[vdW-DF3-opt2] wolframite-type FeWO4 (remark: in its own antiferromagnetic order): net spin moment = 0.0 μ_B/atom
[G0W0 from r2SCAN+U] rock-salt MnO [Fm-3m, #225], lattice parameters and atomic positions from r2SCAN+U: theoretical smallest direct gap = 3.65 eV